Calculated properties

r2SCAN meta-GGA gives Cs2CuInCl6 (space group No. 225) (remark: without LO-TO splitting) a highest optical phonon frequency at Γ of 255 cm-1.

PET-OMat-S+D3(BJ) (machine-learned potential) predicts that In2Al2NAs3 (space group No. 8) has a volume per atom of 21.6 Å³ per atom.

r2SCAN meta-GGA gives CaAg4Sb2 (space group No. 166) a bulk modulus K of 60 GPa.

r2SCAN meta-GGA gives Ta2TiW3 (space group Cmmm) an electron-phonon coupling strength λ of 0.729 and an electronic mean free path at T = 300 K of 5.357 nm.